We ran PBEsol on Si: the Si(001) surface with 1 As, 2 P and 2 H added, structure 1d59ef and found that its energy from the start is -0.02 eV.